Calculated properties

compound, space group, functional, density of states at the Fermi energy [per eV per atom]
BaSrCa2Rh, P4/mmm, r2SCAN meta-GGA, 0.66